Computed values

According to PBE0-D3(BJ) on r2SCAN+rVV10 geometries, the reaction Hf-O + CH3OH → Hf-OCH3 + H-O of one molecule with one Hf-O bond in HfSiO4 glass (one typical site: 2.11 Å bond, attacked Hf with 6 O neighbors, leaving O with 1 Si and 2 Hf neighbors, angles to the bond 92° and 135°) (remark: a learned potential made the glass) has a calculated electronic gap of the cell at k = 0 before the gas molecule enters of 6.57 eV and a calculated supercell band gap at Γ with the unreacted molecule nearby of 6.70 eV.

At the PBE0-D3(BJ) on r2SCAN+rVV10 geometries level, the reaction Nb-O + H2 → Nb-H + H-O of one molecule with one Nb-O bond in amorphous Nb2O5 (at one 1.89 Å bond picked as typical, with the attacked Nb bonded to 7 O, and the leaving O to 2 Nb at an angle of 139° to the bond) (remark: a learned potential made the glass; reducing the cations instead may be far more favourable; the attacked bond doesn't fully break) shows a calculated zone-center band gap of the transition-state supercell of 4.54 eV and a calculated Eg (supercell, Γ, product state) of 3.94 eV.